First-principles data

Crystal & System & Method & Remark & log10 of the Mo(110)/Si3N4 uptake rate ratio at 250 °C \\
\hline
bare Mo(110) versus amorphous Si3N4 with 4.3 NH2 and 4.3 NH per nm² & initial uptake of MoCl5 after the inhibitor HCOOH (100 Pa; a layer with a one-molecule gap in each cell wherever it stays), precursor at 10 Pa & transition-state theory on optB88-vdW//r2SCAN+rVV10 (no better than guessing on published processes) & r2SCAN+rVV10 missed its lab check on sticking probabilities; first steps on ideal surfaces, not a film's selectivity; one patch of a glass that a learned potential made; the slab has a lower form; this approach missed its lab check on selectivity; uptake on Si3N4 may be too low & 4.0 \\